formula & space group & system & method & computed electronic band gap [eV] \\
\hline
Pd1 Ta1 & R-3m, No. 166 & - & HISS & 0.0 \\
Al3 Fe5 & Im-3m, No. 229 & +1% isotropic strain within the (001) plane & HSEsol & 0.0 \\
Se3 Y2 & P-3m1, No. 164 & - & GW (G0W0@PBEsol) & 2.0 \\
GaAlN2 & P3m1 & P3m1 order with 12% unlike pairs & DFT (r2SCAN) & 2.9 \\
Gd1 O4 V1 & I4₁/amd, No. 141 & +1% strain applied along the [110] axis & hybrid DFT (HSE06) & 4.4 \\
As4SeS & P-3m1 & - & rVV10 & 0.0 \\
InAl3STe5 & Cm & - & DD-r2SCANH & 1.8 \\
BaSr3Pt4Te4 & C2/m & - & SG4 & 0.0 \\
C4H10N2S4 & P21/c & +3% shear strain between [010] and [001] & r2SCAN+D3(BJ) & 0.6 \\
Mn7Ga2O6 & C2/m & - & DFT (r2SCAN) & 0.0 \\
Ag3 Sc3 Se4 Te2 & C2/m, No. 12 & applied [001]–[010] shear of +1.12% & HSEsol & 1.2 \\
Ge3 Nb4 & I4/mmm, No. 139 & at the lattice parameters of Nb₄Sn₃ & DFT (PBEsol) & 0.0 \\
B3 Ga2 N5 & Cm, No. 8 & +0.75% isotropic strain within the (010) plane & hybrid DFT (HSE06) & 4.1 \\
Mg4 Mn1 S1 Te4 & I-4, No. 82 & - & evGW@r2SCAN & 3.8 \\
B1 Ga2 In1 Sb4 & R3m, No. 160 & P = 4 GPa & hybrid DFT (HSE06) & 0.0 \\
Au6 Sn5 & C2/c, No. 15 & +1.5% isotropic strain within the (001) plane & hybrid DFT (HSE06) & 0.0 \\